Computed values

At the HSE06 hybrid DFT level, a neutral Ir-on-Li antisite in KLi6IrO6 [R-3m] (28-atom cell) shows a density of electronic states g(E) within roughly 0.4 eV on either side of the Fermi level of 0.010 states/eV per atom, a net magnetic moment of the simulation cell (spin only) of 2 μ_B and a maximum local spin moment of 0.609 μ_B.